Simulation summary

- Mg2Cd2Se3Te (space group R3m, #160), Cu_i^{0} defect, 32-site supercell: DFT (PBEsol) calculated maximum gap around the Fermi energy 0.406 eV, calculated HOMO-LUMO gap 0.000 eV
- La5Ag4Cu (space group P4/mmm, #123): hybrid DFT (HSE06) (remark: doubtful: it includes the strain energy of another functional's geometry) heat of formation -0.25 eV atom⁻¹
- (11-20) beta-uranium disilicide surface (space group P6/mmm, #191), 4.0 Å thin film: hybrid DFT (HSE06) (remark: doubtful: it includes the strain energy of another functional's geometry) γ_surf 1.02 J/m²
- Hf2ZrS4Se2, neutral Hf vacancy (site 2 of 2) in a sheet, 36-atom cell, from the pure elements: DFT (PBEsol) formation enthalpy 7.41 eV